Task: estimate the r²SCAN result for orthorhombic Li$_{2}$AcPO [Cmcm, no. 63].
Answer: Li–O nearest-neighbor distance 1.93 Å, Li–P nearest-neighbor distance 2.48 Å and Ac–O nearest-neighbor distance 2.73 Å

Task: estimate the r²SCAN result for tetragonal CaY$_{4}$Ag$_{5}$ [P4/mmm, no. 123].
Answer: free-carrier plasma energy without interband screening 4.47 eV, lowest bare plasma energy over all polarisations 3.88 eV, lowest plasmon energy ħω_pl 11.26 eV, −ε$_{1}$/ε$_{2}$ at 633 nm 0.80, solar absorptance of an opaque sample 36 % and visible light transmission (VLT) through a 10 nm film 56 %